DFT results

MgO (Fm-3m), Ga on Mg's site next to a vacancy of Mg, charge 0, spin 1/2, about Cs symmetry, nucleus: Mg with 6 O at 2.01 to 2.23 Å, 2.23 Å from the atom with the most spin | HSE06 (remark: HSE06, which gave the structure, may spread the hole too far) | ²⁵Mg quadrupolar coupling constant CQ 5.97 MHz | EFG asymmetry (Vxx − Vyy)/Vzz 0.02 | net spin within the atom's Voronoi cell 0.008 electrons | PAW-sphere s spin population of the atom -0.002 electrons | integrated p spin density inside the atomic PAW sphere 0.001 electrons | integrated d spin density inside the atomic PAW sphere 0.003 electrons